Simulation summary

Y2ScGaO in P4/mmm
functional: r2SCAN
states at the Fermi level: 0.69 per eV per atom

tetragonal Al5 Co2 Zr1 in I4/mmm
functional: r2SCAN
states at the Fermi level: 0.40 per eV per atom

orthorhombic H1 Np1 Si1 in Cmcm
functional: r2SCAN
states at the Fermi level: 0.22 per eV per atom

monoclinic Al2 Au6 In2 Sr1 in C2/m
functional: r2SCAN
states at the Fermi level: 0.33 per eV per atom